Crystal; Space group; System; Theory; Remark; Result; measured
HfMgCaGe2; No. 65; -; GGA-PBEsol; -; "lattice constant a 9.766 Å; lattice constant b 10.27 Å; lattice constant c 4.025 Å; density 6.386 g/cm³; mean distance to the nearest neighbour 2.705 Å; mean distance from Hf to its 6 nearest neighbours 2.851 Å"; -
HgCs2GeCl6; No. 38; neutral Cu_{i}, simulation box of 30 atoms; r²SCAN; -; density of states within about 0.4 eV of the Fermi level 0.050 states/eV per atom; -
ordered BiI0.5Br0.5; No. 12; -; r2SCAN+D3(BJ); -; volume 38.5 Å³/atom; -
ordered Zr0.25Ti0.75Si2; No. 21; neutral Si_{Ti} (site 1 of 2), simulation box of 24 atoms; LDA; -; density of states within about 0.4 eV of the Fermi level 0.380 states/eV per atom; -
Zr3NbHf2C3N3; No. 157; -; GGA-PBEsol; doubtful: it includes the strain energy of another functional's geometry; energy of mixing from HfZrCN and NbZrCN in the P3m1 structure 8.052 meV/atom; -
SnGeSi4O12; No. 5; -; GGA-PBEsol; -; electron effective mass 0.61 m_e; -
corundum-type indium oxide; No. 167; Si_{In}, on 1 of 12 sublattice sites; PBE+D3(BJ); -; "computed widest gap near the Fermi level 0.954 eV; computed gap between filled and empty levels 0.000 eV"; undoped In2O3 (corundum (α), R-3c): optical gap 3.7 eV
LiH; Fm-3m; -; r2SCAN+D3(BJ)-ATM; -; computed band gap 3.61 eV; -